Calculations on Ga₇P₂As₂Sb₃ in I4̄m2 with PBEsol yield a Hill-averaged shear modulus GH of 37.85 GPa, a Young's modulus (Voigt–Reuss–Hill average) of 94.70 GPa, a c11 of 120.2 GPa, a c12 of 25.22 GPa, a c13 of 45.27 GPa and a c33 of 98.53 GPa. Calculations on Hf₂Zr₃VN₆ in P6̄2m with SevenNet-l3i5 (machine-learned potential) yield a Hill-averaged shear modulus GH of 115.4 GPa, a Young's modulus (Voigt–Reuss–Hill average) of 295.0 GPa, a c11 of 378.2 GPa, a c12 of 146.2 GPa, a c13 of 123.1 GPa and a c33 of 460.6 GPa. With PET-MAD-S 1.6 (machine-learned potential), we obtain for Y3AgAu2Cu3In3 in Imm2 a Hill-averaged shear modulus GH of 23.05 GPa, a Young's modulus (Voigt–Reuss–Hill average) of 62.95 GPa, a maximum zone-centre vibrational frequency of the computational cell of 169.1 1/cm, a formation energy referenced to the F4̄3m phases of YAgCuIn and YAuCuIn of -2.513 meV/atom, a νH of 0.366 and a longitudinal acoustic velocity (polycrystalline average) of 3.450 km/s. Calculations on SnZnSeTe in Pm with r2SCAN yield a Hill-averaged shear modulus GH of 12.84 GPa, a Young's modulus (Voigt–Reuss–Hill average) of 31.46 GPa, a νH of 0.225, a longitudinal acoustic velocity (polycrystalline average) of 2.624 km/s and a polycrystalline transverse sound velocity of 1.563 km/s. Calculations on MnVCo₆In₄ in C2/m with SevenNet-0 (machine-learned potential) yield a Hill-averaged shear modulus GH of 14.63 GPa, a Young's modulus (Voigt–Reuss–Hill average) of 42.27 GPa, a νH of 0.445, a longitudinal acoustic velocity (polycrystalline average) of 4.062 km/s, a polycrystalline transverse sound velocity of 1.278 km/s and a Debye characteristic temperature from elastic data of 178.9 K. Calculations on Sc₂Au₃Ag in P4mm with PET-OMat-S (machine-learned potential) yield a Hill-averaged shear modulus GH of 45.96 GPa, a Young's modulus (Voigt–Reuss–Hill average) of 120.8 GPa, a c11 of 133.7 GPa, a c12 of 97.45 GPa, a c13 of 77.51 GPa and a c33 of 208.4 GPa. Calculations on ordered Sc₀.₅In₀.₅N in C2/m with MACE-MPA-0 (machine-learned potential) yield a Hill-averaged shear modulus GH of 104.6 GPa, a Young's modulus (Voigt–Reuss–Hill average) of 260.9 GPa, a νH of 0.247, a longitudinal acoustic velocity (polycrystalline average) of 6.983 km/s, a polycrystalline transverse sound velocity of 4.047 km/s and a Debye characteristic temperature from elastic data of 580.8 K. Calculations on RbNaPtH₂ in R3m with PBEsol yield a Hill-averaged shear modulus GH of 4.62 GPa, a Young's modulus (Voigt–Reuss–Hill average) of 12.37 GPa, a c11 of 24.04 GPa, a c12 of 13.99 GPa and a c13 of 7.42 GPa. Calculations on ordered PbSi₁.₅Ge₂.₅ in R3m with PET-OMat-S (machine-learned potential) yield a Hill-averaged shear modulus GH of 21.35 GPa, a Young's modulus (Voigt–Reuss–Hill average) of 55.94 GPa, a c11 of 81.62 GPa, a c12 of 27.48 GPa, a c13 of 34.27 GPa and a c33 of 87.27 GPa. With PET-OMat-S (machine-learned potential), we obtain for Ta2RuN in P-6m2 a Hill-averaged shear modulus GH of 88.66 GPa, a Young's modulus (Voigt–Reuss–Hill average) of 238.7 GPa, a c11 of 402.1 GPa, a c12 of 165.3 GPa, a c13 of 162.3 GPa and a c33 of 565.3 GPa. With LDA, we obtain for MgO in Fm3̄m a Hill-averaged shear modulus GH of 136.8 GPa, a Young's modulus (Voigt–Reuss–Hill average) of 325.0 GPa, a c11 of 328.2 GPa, a c12 of 95.75 GPa and a c44 of 152.6 GPa. Measurements on MgO (Fm-3m) find a shear modulus of 130.3 GPa (periclase, 298 K, isotropic average), a Young's modulus of 305 GPa (ceramic), a C11 of 297.1 GPa (rock salt, single crystal, 293 K), a C12 of 95 GPa (periclase, single crystal) and a C44 of 148 GPa (single crystal, 293 K, ultrasonic). Calculations on Hg3ZnSeS2Te in Cm with Stillinger-Weber (force field) yield a Hill-averaged shear modulus GH of 22.28 GPa, a Young's modulus (Voigt–Reuss–Hill average) of 59.65 GPa, a maximum zone-centre vibrational frequency of the computational cell of 395.3 1/cm, a formation energy referenced to the R3m phases of Hg₃ZnS₃Te and Hg₃ZnSe₃Te of 1.456 meV/atom, a νH of 0.338 and a longitudinal acoustic velocity (polycrystalline average) of 3.523 km/s. Calculations on delafossite AgAlO₂ in R3̄m with PBEsol (remark: doubtful: it relaxed to a cell whose proportions differ from the given one's by over 8%) yield a Hill-averaged shear modulus GH of 64.50 GPa, a Young's modulus (Voigt–Reuss–Hill average) of 171.9 GPa and a νH of 0.333. With SevenNet-0 (machine-learned potential), we obtain for Sc₂Zr₂Ag in I4/mmm a Hill-averaged shear modulus GH of 15.04 GPa, a Young's modulus (Voigt–Reuss–Hill average) of 42.18 GPa, a c11 of 97.35 GPa, a c12 of 54.23 GPa, a c13 of 64.25 GPa and a c33 of 84.86 GPa. With PBEsol, we obtain for Ti₆Ga₂O in Fm3̄m a Hill-averaged shear modulus GH of 58.55 GPa, a Young's modulus (Voigt–Reuss–Hill average) of 155.2 GPa, a c11 of 185.1 GPa, a c12 of 130.0 GPa, a c44 of 96.48 GPa and a νH of 0.326. Calculations on ordered In₀.₂Al₀.₈Sb in Imm2 with PET-OMAD-S (machine-learned potential) yield a Hill-averaged shear modulus GH of 26.43 GPa, a Young's modulus (Voigt–Reuss–Hill average) of 67.32 GPa, a νH of 0.274, a Vickers hardness HV from an empirical formula of 3.991 GPa, a longitudinal acoustic velocity (polycrystalline average) of 4.299 km/s and a polycrystalline transverse sound velocity of 2.400 km/s.